First-principles data

Calculations on a neutral missing Si atom in beta-Y2Si2O7 (C2/m, No. 12) (33 atoms per supercell) with r2SCAN+D3(BJ)-ATM yield a total magnetic moment per cell of 4 μ_B and a largest local spin magnetic moment μ_spin of 0.948 μ_B. Calculations on Zn-site Al in Mg3 O4 Zn1 (Pm-3m, No. 221) (1-in-4 replacement) with r²SCAN (remark: doubtful) yield a total magnetic moment per cell of 0.344 μ_B and a largest local spin magnetic moment μ_spin of 0.041 μ_B. Calculations on Ti-site vanadium (10-fold site) in Ge1 Pt2 Si1 Ti2 (R3m, No. 160) (-0.8% (0001) biaxial strain ({111} of the parent cubic lattice), 1 out of 8 replaced) with GGA-PBEsol yield a total magnetic moment per cell of 1 μ_B and a largest local spin magnetic moment μ_spin of 1.177 μ_B. Calculations on Li-site Mg (site 1 of 2) in Li2 Nb1 O6 Ta1 (R3, No. 146) (1-in-8 replacement) with PBE+U (remark: doubtful) yield a total magnetic moment per cell of 0.008 μ_B and a largest local spin magnetic moment μ_spin of 0.002 μ_B. With GGA-PBE, we obtain for Al-site Sn (site 2 of 3) in Al3 Ga1 O6 (R3, No. 146) (1-in-12 replacement) a total magnetic moment per cell of 0.924 μ_B and a largest local spin magnetic moment μ_spin of 0.316 μ_B. Calculations on Zn-site Bi in Mg1 Te3 Zn2 (Imm2, No. 44) (1-in-10 replacement) with WC yield a total magnetic moment per cell of 1 μ_B and a largest local spin magnetic moment μ_spin of 0.555 μ_B. With LDA (VWN), we obtain for Bi-site Sn in a sheet of Bi2 Mn1 Te4 (25% Sn substitution) a total magnetic moment per cell of 9.078 μ_B and a largest local spin magnetic moment μ_spin of 4.225 μ_B. Calculations on a neutral Al vacancy in ScIn2Al3N6 (P31m) (36-atom cell) with GGA-PBEsol yield a total magnetic moment per cell of 3 μ_B.